Simulation summary

reaction HI* → H* + I* on Ru(0001) precovered with 1.3 dmbd per nm², 1.59 nm² cell, dmbd: 2,3-dimethylbutadiene; harmonic transition-state theory on r²SCAN+rVV10//rev-vdW-DF2 (remark: the same calculation in rev-vdW-DF2 missed its lab check on clean surfaces' barriers; any barrier to entering the layer is left out); log10 of the reaction probability per collision from the gas (300 °C, if the layer doesn't block it) 0.0
reaction Cu(hfac)(vtms)* → Cu(CF3C(O)CC(CF3)O)(vtms)* + H* on Al-terminated θ-CuAl2(001) precovered with 21.9 Cu per nm², 1.83 nm² cell, hfac: hexafluoroacetylacetonate, vtms: vinyltrimethylsilane, SiC5H12; harmonic transition-state theory on rev-vdW-DF2 (remark: this method missed its lab check on clean surfaces' barriers; the surface itself rearranges; counts from the reactant's rearranged layer; the top may be too high, as its layer is in a higher form than the reactant's; the layer is metastable; may be too fast, as any rise to the separated fragments isn't counted); log10 of the reaction probability per collision from the gas (300 °C) -0.7